First-principles data

Crystal; Space group; Case; Functional; Remark; Effective activation energy for diffusion along c via the Ru antisite-vacancy pair at 300 °C (formation + migration) [eV]; Effective activation energy for diffusion along c via the Si antisite-vacancy pair at 300 °C (formation + migration) [eV]; Effective activation energy for divacancy-mediated diffusion along the c axis at 300 °C (formation + migration) [eV]; c-axis effective activation energy for diffusion mediated by Si interstitials at 300 °C, E_f + Em [eV]
Ru2Si; Pnma; 0.2 at.% excess Si; r2SCAN + dilute-defect thermodynamics; "this method missed its lab check on diffusion in compounds; a lower path may exist"; 8.70; 2.32; 5.96; 3.19